DFT results

PBEsol gives w-AlN:Ga with Ga at 8.33% of cation sites (zero pressure, one Al44Ga4N48 SQS) a static dielectric constant perpendicular to c at fixed strain of 8.39 and an ε_33^S (static) of 9.87.